Formula; Symmetry; Case; Theory; Longest distance from Ge to its first shell of neighbours [Å]; Mean transverse strain [%]
Si4Ge3Sn; Cm; uniaxial strain ε = +2.4% along [010]; PBE; 2.610; -0.478